First-principles data

Compound & Symmetry & Theory & Result & lab value \\
\hline
hexagonal close-packed lutetium & - & rev-vdW-DF2 & lattice constant a 3.465 Å; lattice constant c 5.384 Å & a = 3.5, c = 5.55 Å (cph) \\
molybdenum germanide Mo$_5$Ge$_3$ & P6$_3$/mcm & DFT (PBEsol) & lattice constant a 7.378 Å & - \\